DFT results

* Cu<sub>6</sub>BiSbSe<sub>8</sub> (Amm2): PET-OMAD-S (machine-learned potential) maximum zone-centre phonon frequency ω<sub>max</sub> of the modelled cell 214.7 cm-1, enthalpy of mixing ΔH<sub>mix</sub> from the Pmm2 end members Cu<sub>3</sub>SbSe<sub>4</sub> and Cu<sub>3</sub>BiSe<sub>4</sub> -0.457 meV/atom
* TiTaVNbO<sub>8</sub> (Pmm2): MACE-MPA-0 (machine-learned potential) maximum zone-centre phonon frequency ω<sub>max</sub> of the modelled cell 809.4 cm-1
* Na4BrCl3 (Pm-3m): GGA-PBEsol maximum zone-centre phonon frequency ω<sub>max</sub> of the modelled cell 196.5 cm-1, enthalpy of mixing ΔH<sub>mix</sub> from the Fm-3m end members NaCl and NaBr 9.266 meV/atom
* Cs2UI5Br (I4mm, tetragonal): PET-OMat-S (machine-learned potential) maximum zone-centre phonon frequency ω<sub>max</sub> of the modelled cell 176.6 cm-1, enthalpy of mixing ΔH<sub>mix</sub> from the Fm-3m end members Cs<sub>2</sub>UBr<sub>6</sub> and Cs<sub>2</sub>UI<sub>6</sub> 1.225 meV/atom
* La4Ni8AgAuSb6 (I-42m): MACE-MPA-0 (machine-learned potential) maximum zone-centre phonon frequency ω<sub>max</sub> of the modelled cell 214.7 cm-1, enthalpy of mixing ΔH<sub>mix</sub> from the P-4m2 end members La<sub>2</sub>Ni<sub>4</sub>AuSb<sub>3</sub> and La<sub>2</sub>Ni<sub>4</sub>AgSb<sub>3</sub> 0.028 meV/atom
* Fe4CoNi3Pt4 (Imm2): EAM (force field) maximum zone-centre phonon frequency ω<sub>max</sub> of the modelled cell 320.0 cm-1, enthalpy of mixing ΔH<sub>mix</sub> from the P63/mmc end members FeCoPt and FeNiPt -0.064 meV/atom
* SnPb3F12 (P4/mmm): PET-MAD-S 1.6 (machine-learned potential) maximum zone-centre phonon frequency ω<sub>max</sub> of the modelled cell 577.5 cm-1, enthalpy of mixing ΔH<sub>mix</sub> from the Fm-3m end members SnF<sub>3</sub> and PbF<sub>3</sub> -122.3 meV/atom
* Bi<sub>2</sub>LaAlO<sub>6</sub> (R3): MACE-MPA-0 (machine-learned potential) maximum zone-centre phonon frequency ω<sub>max</sub> of the modelled cell 599.0 cm-1, enthalpy of mixing ΔH<sub>mix</sub> from the R3c end members BiAlO<sub>3</sub> and BiLaO<sub>3</sub> 89.93 meV/atom
* VFe2NiPt2 (I4mm): SevenNet-0 (machine-learned potential) maximum zone-centre phonon frequency ω<sub>max</sub> of the modelled cell 236.2 cm-1, enthalpy of mixing ΔH<sub>mix</sub> from the P4/mmm end members VFe<sub>2</sub>Pt<sub>3</sub> and VFe<sub>2</sub>Ni<sub>3</sub> 31.36 meV/atom
* In8SiGe3O4 (C2): SevenNet-l3i5 (machine-learned potential) maximum zone-centre phonon frequency ω<sub>max</sub> of the modelled cell 277.4 cm-1, enthalpy of mixing ΔH<sub>mix</sub> from the I-42d end members In<sub>2</sub>GeO and In<sub>2</sub>SiO -0.064 meV/atom
* Lu6IrTe2 (P-62m): MACE-MPA-0 (machine-learned potential) maximum zone-centre phonon frequency ω<sub>max</sub> of the modelled cell 129.7 cm-1
* Rb2CaZn2Se3S (Cm): r2SCAN+D4 maximum zone-centre phonon frequency ω<sub>max</sub> of the modelled cell 261.2 cm-1, enthalpy of mixing ΔH<sub>mix</sub> from the C2/m end members Rb<sub>2</sub>CaZn<sub>2</sub>Se<sub>4</sub> and Rb<sub>2</sub>CaZn<sub>2</sub>S<sub>4</sub> 9.794 meV/atom